Task: estimate the HSE06 result for Tm incorporated on the Ca sublattice in CaGeO<sub>3</sub> perovskite in Pnma, #62 (remark: 4f levels left out).
Answer: transition level above valence band (+1/0) 3.86 eV and transition level below conduction band (+1/0) 0.02 eV

Q: What does r²SCAN+rVV10 with HSE06 band edges give for a Se monovacancy in ordered In<sub>0.25</sub>Ga<sub>0.75</sub>Se in P6<sub>3</sub>mc, #186 (2b site (1/3, 2/3, 0.46)) (remark: further charges may be stable)?
A: The transition level above valence band (0/-1) is 1.32 eV and the transition level below conduction band (0/-1) is 0.23 eV.

Task: estimate the r2SCAN result for the (011) surface of Ag3Sn in Imm2 (ending in Sn over Ag and, on the other side, ending in Ag over Ag and Ag).
Answer: mean surface energy 0.72 J/m² and mean tensile surface stress averaged over directions 1.4 N/m

Task: estimate the r²SCAN with HSE06 band edges result for Al incorporated on the Zn sublattice in ordered Mg<sub>0.125</sub>Zn<sub>0.875</sub>O in Cm, #8 (Wyckoff position 2a at (0.58, 0, 0.67), chemical potentials most favourable to the defect).
Answer: formation energy with Fermi level in mid gap -1.02 eV

Task: estimate the r2SCAN result for the SrMgSi<sub>2</sub>(001) surface in Pnma, #62 (Mg-terminated, with Si beneath).
Answer: work function 3.58 eV

Q: What does HSE06 give for a H monovacancy in C<sub>6</sub>H<sub>7</sub>NO<sub>2</sub>S in Pc, #7 (position 2a, x/a = 0.93, y/b = 0.14, z/c = 0.53)?
A: The transition level above valence band (+1/0) is 0.07 eV, the transition level below conduction band (+1/0) is 4.85 eV, the transition level above valence band (0/-1) is 3.60 eV and the transition level below conduction band (0/-1) is 1.33 eV.

Q: What does r²SCAN with HSE06 band edges give for Co incorporated on the Ca sublattice in walstromite (BaCa<sub>2</sub>Si<sub>3</sub>O<sub>9</sub>) (on the 2i (0.27, 0.22, 0.49) site)?
A: The emission width at 300 K (electron capture at charge +1) is 0.74 eV.

Q: What does r²SCAN with HSE06 band edges give for S incorporated on the O sublattice in Ga<sub>3</sub>O<sub>3</sub>(PO<sub>4</sub>) in R3m, #160 (Wyckoff site 9b, x = 0.21, y = 0.79, z = 0.77, growth conditions minimizing the defect formation energy) (remark: further charges may be stable)?
A: The formation energy with Fermi level in mid gap is 1.50 eV.